Computed values

At the PBEsol level, a V_{Cu}⁰ center in CuGe₂P₃ (Imm2, No. 44) (30-atom cell) shows an electronic DOS in a window of about ±0.4 eV centered on the Fermi energy of 0.137 states/eV per atom. According to PBEsol, a Cl_{O} center (site 3 of 3) in BaI₂O₆ (C2/c, No. 15) (1 in 24) (remark: doubtful) has a calculated widest band gap in the vicinity of the Fermi level of 1.578 eV. According to EAM (force field), Co₅Ni₄Cu₂Ag (Cm, No. 8) has a cell volume per atom of 12 A^3/atom. According to PBEsol, the (101) surface of Pt4Pd5Ge4 (I4/m) (3.7 Å film) has a work function φ of 4.7 eV.